Simulation summary

SnGe₂O₆ (space group #136); r²SCAN+rVV10; net moment 0.00 μB/atom
AgZnGaTe3 (space group I-42d), temperature: 300; r²SCAN+rVV10; lattice thermal conductivity along c at 300 K by the Boltzmann equation in r2SCAN 2.06 W/(m K)
Co₃InSn₂ (space group #191); r²SCAN+rVV10; largest atomic moment 1.18 μB; magnetisation 0.00 T; size of the spin polarisation at Fermi level 0.00 %; lead of parallel spins over the best other order -30 meV per magnetic atom
Bi₆O₈S (space group #148); r²SCANh (remark: without LO-TO splitting); top optical phonon 648 cm-1
Ba₃Cr₂O₈ (space group #166); Meep, on r²SCAN with the gap of HSE06; wire-grid extinction ratio at 193 nm 10.4 dB; wire-grid transmittance at 193 nm 54 %
O'3-NaNiO2 (space group C2/m), temperature: 300, grain: 20; r²SCAN+U (remark: without scattering by spins); lattice thermal conductivity in its best direction at 300 K by the Boltzmann equation in r2SCAN+U 29.63 W/(m K); mean lattice thermal conductivity with one isotope of each element at 300 K by the Boltzmann equation in r2SCAN+U 17.32 W/(m K); lattice thermal conductivity along a at 300 K by the Boltzmann equation in r2SCAN+U 13.10 W/(m K); lattice thermal conductivity along b at 300 K by the Boltzmann equation in r2SCAN+U 29.63 W/(m K); lattice thermal conductivity along c at 300 K by the Boltzmann equation in r2SCAN+U 8.58 W/(m K)
SrAsBr (space group #129); r²SCAN+rVV10; energy of formation -1.65 eV/atom
MgHgTe₂ (space group #160); r2SCAN; electronic permittivity by r2SCAN 8.54
zincospiroffite (Zn₂Te₃O₈); PBE0; net moment 0.00 μB/atom
Cd₂HfO₄ (space group #12); r2SCAN; lattice thermal conductivity along a at 300 K by the Boltzmann equation in r2SCAN 3.09 W/(m K); lattice thermal conductivity along b at 300 K by the Boltzmann equation in r2SCAN 7.63 W/(m K); lattice thermal conductivity along c at 300 K by the Boltzmann equation in r2SCAN 4.58 W/(m K); free path beyond which half of the heat is carried at 300 K by the Boltzmann equation in r2SCAN 11.1 nm; mean lattice thermal conductivity with one isotope of each element at 300 K by the Boltzmann equation in r2SCAN 5.07 W/(m K); share of the heat-carrying phonons' scattering that is by four-phonon collisions at 300 K by the Boltzmann equation in r2SCAN 15.3 %
Th5CSb3 (space group P63/mcm), (11-22) surface; r2SCAN; work function 3.09 eV
Zn₃(PO₄)₂ (space group #15); r²SCAN+rVV10; energy of formation -2.16 eV/atom; vs lab value: Zn3(PO4)2 (phase not stated): formation enthalpy = -2892 kJ/mol (298 K)
TlVO₃ (space group #57); DD-RSH-CAM with spin-orbit coupling; theoretical band gap 5.06 eV
Fe₅Co₆Al (space group #139); r2SCAN; density 8.01 g/cm³; energy above competing phases -3 meV/atom; cohesive energy 4.88 eV/atom; states at Fermi level 0.19 per eV per atom
MgMnP₂O₇ (space group #5); r²SCAN+U; largest atomic moment 4.24 μB; magnetisation 0.00 T; lead of parallel spins over the best other order -1 meV per magnetic atom
VW₇ (space group #123); r2SCAN; density 17.86 g/cm³; energy above competing phases -5 meV/atom; cohesive energy 7.62 eV/atom; states at Fermi level 0.36 per eV per atom
FeCoGa (space group P-3m1); r2SCAN; volume 12.0 Å³/atom
TmCu4Ag (space group F-43m), gap: HSE06, wavelength: 225, period: 100, width: 30, height: 150; Meep, on r²SCAN; wire-grid extinction ratio at 225 nm 22.6 dB; wire-grid transmittance at 225 nm 38 %
TiVC₂ (space group #166); r2SCAN; highest vibration at Γ, without the longitudinal shift 747 cm⁻¹
Rb2Pb4O7 (space group P-1), temperature: 300; Boltzmann equation in the hybrid HSE06; mean lattice thermal conductivity at 300 K by the Boltzmann equation in HSE06 1.59 W/(m K); lattice thermal conductivity in its worst direction at 300 K by the Boltzmann equation in HSE06 0.84 W/(m K); ratio of the best direction's lattice thermal conductivity to the worst's at 300 K by the Boltzmann equation in HSE06 3.45; mean width of the phonons, as a share of their frequency, at 300 K by the Boltzmann equation in HSE06 3.23 %; share of the lattice thermal conductivity that is tunnelling between modes at 300 K by the Boltzmann equation in HSE06 17.87 %
tau-boride Ni₂₀Al₃B₆; r2SCAN; bulk modulus 239 GPa
LiGaTeS (space group #24); derived from AMSET without the carriers' screening of phonons (r²SCAN's bands fitted to HSE06's, with spin-orbit coupling), and from the phonons' Boltzmann equation (r²SCAN+rVV10); peak figure of merit with electrons at 600 K for the lattice scaled from 300 K 0.206
MnZrO₃ (space group #148); r2SCAN; shear modulus 53 GPa; Young's modulus 144 GPa
Hf₂TiO₆ (space group #136); r2SCAN; energy of formation -3.62 eV/atom